First-principles data

polar dissociation of an isolated AsOBr$_3$ molecule by electron impact to isomerized AsOBr$_2$⁺ and Br⁻
functional: ωB97M-V//ωB97X-D3(BJ)
remark: not checked against measurements
thermochemical threshold energy at 0 K: 7.76 eV

scandium trialuminide (Al$_3$Sc) (Pm$\bar{3}$m, no. 221), isolated 4.95 nm thick (111) slab, 21 monolayers, 300 K, transport along [10$\bar{1}$]
functional: PBEsol on rescaled r2SCAN geometries
remark: not checked against measurements
ballistic conductance per width: 26.2 G₀/nm
ballistic conductance per cross-sectional area: 0.412 ×10¹⁵ S/m²
ratio to the bulk's ballistic conductance per area: 0.714
ratio to the bulk's conductivity (at the same constant relaxation time): 0.531

amorphous In-Ga-Zn oxide (In:Ga:Zn = 2:2:1), Zn atom (neighbours O at 1.87, 1.98, 2.02 and 2.03 Å; nearest metal Zn at 3.08 Å), defect-free, quenched sample 1
functional: HSE06 ΔSCF on r2SCAN geometries
remark: not checked against measurements; a learned potential made the glass
core-level Zn 2p binding-energy shift (relative to its element's mean in the defect-free film): -0.03 eV

H2 adsorbed on Mo(110) precovered with 8.9 Cl per nm², 1.12 nm² cell
functional: r2SCAN+rVV10//rev-vdW-DF2
remark: the same calculation in rev-vdW-DF2 missed its lab check on clean surfaces; it may split as it lands; it binds differently on the clean surface
change in adsorption energy from the clean surface (positive if weaker): 0.44 eV

Si dangling bond (Si₂Ge back-bonds) near the interface of HfO$_2$/SiO$_2$ with Si$_{0.5}$Ge$_{0.5}$(001) strained to the Si lattice, 0.5 Å into the Si0.5Ge0.5 from interface 1, the upper (001) face of Si0.5Ge0.5 against SiO2, total charge 0, reaction: Si• + H2 → Si-H + H
functional: RPBE
remark: one path at one site in one model; the bonds that change differ from those named; the released atom ends up bonded, not free; the same calculation in HSE06 missed its lab check
forward barrier: 1.41 eV
reverse barrier: 1.23 eV
reaction energy (final less initial state): 0.18 eV

bulk SiGe (F-43m) in which 3.7% of the silicon sites are occupied by gallium (impurity density 8.7×10²⁰ cm⁻³), chemically ordered alloy, periodic neutral impurities, r2SCAN lattice of the undoped host, spin-orbit coupling neglected
functional: TASK on r2SCAN geometries
remark: not checked against measurements
band velocity relative to the undoped band's (corrected for the array's band folding, at the Fermi surface): 1
spectral weight kept by the unfolded band (at the Fermi surface): 92 %
share of the band on Ga (at the Fermi surface): 5.2 %
share of the band on the replaced atom before doping (at the Fermi surface): 1.5 %

uncovered GaAs(110) surface, reaction Hf(NMe2)4 → Hf(NMe2)3* + NMe2* (dissociative adsorption), surface cell area 1.35 nm²
functional: HSE06-D3(BJ)//r2SCAN+rVV10
remark: r2SCAN+rVV10 missed its lab check on barriers; the saddle may be that of another motion
activation barrier (from the adsorbed state): 0.86 eV
transition-state energy (relative to the separated reactants): -1.41 eV
reverse barrier: 0.12 eV
overall barrier (largest rise from any state to a later one): 0.86 eV

W (110), bare, reaction AlMe2(OiPr) → AlMe(OiPr)* + Me* (AlMe2(OiPr) = isopropoxodimethylaluminium) at a full inhibitor layer of acetic acid (bound by AcOH → C2H3O2* + ½ H2; 7.4 per nm²), lateral cell area 1.48 nm², under 10 Pa of gas
functional: transition-state theory on optB88-vdW//r2SCAN+rVV10
remark: not checked against measurements; from a constrained structure, not a true saddle; the final products' energy is unknown; the inhibitors move aside, over an unknown barrier; with estimated vibrations
log10 of the net rate per site in s⁻¹, ignoring competing reactions (150 °C): -72.9
log10 of the net rate per site in s⁻¹, ignoring competing reactions (250 °C): -57.6
log10 of the net rate per site in s⁻¹, ignoring competing reactions (350 °C): -48.8